According to DFT-r2SCAN, Si(100) with a ZrSi₂ overlayer, with H segregation has an interface energy per unit area of 1.00 J/m2.
According to DFT-r2SCAN, ZnO(10-10) with a ZrIr₃ overlayer has an interface energy per unit area of 0.43 J/m2.
According to DFT-r2SCAN, GaN(0001) with a Ti overlayer has an interface energy per unit area of -5.37 J/m2.
According to DFT-r2SCAN, NiSi on Si(111), with segregated Ga has an interface energy per unit area of 1.13 J/m2.
At the DFT-r2SCAN level, ReO3 on AlN(10-10) shows an interface energy per unit area of -2.48 J/m2.
According to DFT-r2SCAN, Sc5Sn3 on InAlP2(001) has an interface energy per unit area of -0.82 J/m2.
According to DFT-r2SCAN, Si(100) with a LaGa₂ overlayer has an interface energy per unit area of 0.59 J/m2.
According to DFT-r2SCAN, 6H-SiC(0001) with an YGa₂ overlayer has an interface energy per unit area of 1.71 J/m2.
According to DFT-r2SCAN, WN on c-BN(110) has an interface energy per unit area of 2.03 J/m2.
According to DFT-r2SCAN, Cd₂SeTe(110) with a Ti₅Si₃ overlayer has an interface energy per unit area of 0.80 J/m2.
At the DFT-r2SCAN level, AlN(0001) with an ErSb overlayer shows an interface energy per unit area of 1.56 J/m2.
According to DFT-r2SCAN, Si(100) with a ReSi overlayer, with Al segregation has an interface energy per unit area of 1.35 J/m2.